DFT results

formula  space group  case  functional  result  measured
CrO$_{33}$Ta$_{12}$  C2  -  r2SCAN  shear modulus 80 GPa; Young's modulus 210 GPa  -
TaV2C  Cmcm  -  r2SCAN  volume 12 Å³ per atom  -
B$_4$ScW$_3$ (100) surface  Amm2  -  r2SCAN  work function 2.8 eV  -
O$_6$SnTi$_2$  Fddd  -  HSE06  calculated least direct gap 4.28 eV; calculated band gap with spin-orbit coupling 4.28 eV; density 4.73 g/cm³; energy above competing phases 48 meV/atom  -
OZr$_3$  P6$_3$22  -  r2SCAN  energy of formation -1.5 eV per atom  -
Tc$_3$TiV$_2$  P-3m1  -  r2SCAN  energy of formation -0.5 eV per atom  -
O$_2$Ta$_3$  Aem2  -  r2SCAN+rVV10  density 13.54 g/cm³; energy above competing phases 94 meV/atom; cohesive energy 7.84 eV/atom; states at Fermi level 0.05 per eV per atom  -
CuS$_3$V  Pnma  neutral Cu vacancy defect, copper-rich environment  r2SCAN  defect formation energy 1.6 eV  -
Zn2Be4SeS5  Cm  -  HSE06 with spin-orbit coupling where it matters, at 300 K  density-of-states mass of the holes in HSE06 0.79 mₑ  -
GaTe  R-3m  -  r2SCAN+rVV10  energy of formation -0.4 eV per atom  GaTe (C2/m): formation enthalpy -78.8 kJ/mol (298 K, calorimetry)
Pt3CuAu5  P31m  -  r2SCAN  bulk modulus 192 GPa  -
AlCuMg$_2$Te$_4$  I-4  -  r2SCAN+rVV10  shear modulus 18 GPa; Young's modulus 48 GPa  -